First-principles data

HSEsol gives the (11-20) surface of CdZn3O4 [P3m1] (4.9 Å film) an electron affinity (EA) of 4.2 eV. r2SCAN meta-GGA gives SrSO3(010) surface [P2_1/m, monoclinic] (15.7 Å film) an electron affinity (EA) of 1.5 eV. PBE+D4 gives Sr2CaF6(11-20) surface [P-3m1, trigonal] (7.9 Å film) an electron affinity (EA) of 0.9 eV. r2SCAN meta-GGA predicts that SnGeSi(100) surface [C2/m, monoclinic] (18.6 Å film, hydrogen-capped) has an electron affinity (EA) of 4.0 eV. WC gives a nanosheet of SnPtSe4 [P2/m, monoclinic] (2 layers) an electron affinity (EA) of 4.6 eV. HSE06@PBE predicts that the (11-20) surface of CaBaS2 [R-3m] (4.2 Å film) has an electron affinity (EA) of 1.5 eV. DFT (PBEsol) gives corundum-type In2O3(0001) surface [R-3c, rhombohedral] (9.7 Å film) an electron affinity (EA) of 5.2 eV. Measurements on In2O3 (Ia-3) find an electron affinity of 4.5 eV. HSE06 hybrid DFT gives GeSi2N4(010) surface [P2_1/m, monoclinic] (4.4 Å film) an electron affinity (EA) of 4.8 eV.